1. a-Al2O3 with F coverage of 7.2 nm⁻², surface Al atom (bonded to F and 3 O; 1.6 Å below the adsorbate-free surface's top heavy atom) beside intact adsorbed HF, at a coverage of 0.90/nm²: r2SCAN ΔSCF on r2SCAN+rVV10 geometries (remark: its lab check passed, but had no case like this; one small patch, and a learned potential made the glass; the surface is metastable, as it has a lower form; its calibration, in a metal, may not carry over; at best metastable, as a reacted form is lower; a bond of the surface opens) Al 2p3/2 XPS binding energy referred to the vacuum level of the surface before adsorption and calibrated to a single measured peak 81.05 eV